| compound | system | theory | remark | result |
|---|---|---|---|---|
| amorphous InGaZnO₄ (a-InGaZnO₄) | O atom (bonded to 1 In, 2 Ga and 1 Zn; 2.80 Å from the defect) at an O vacancy holding one H (charge +1; as H on metal; the missing O was bonded to 2 Ga and 1 Zn; nearest metals Ga at 1.8 Å, Zn at 2.0 Å, Ga at 2.8 Å, In at 2.9 Å and In at 3.4 Å) | HSE06 on r2SCAN geometries | such values missed their lab check; a learned potential made the glass; includes a lasting rearrangement of the glass | nuclear quadrupole coupling constant C_Q of ¹⁷O 2.82 MHz |
| amorphous 3:1:1 indium-gallium-zinc oxide | O atom (bonded to 4 In at 2.14 to 2.21 Å), no defects, quench #4 | r2SCAN meta-GGA | such values missed their lab check; a learned potential made the glass | nuclear quadrupole coupling constant C_Q of ¹⁷O 2.20 MHz; electric field gradient asymmetry parameter 0.61 |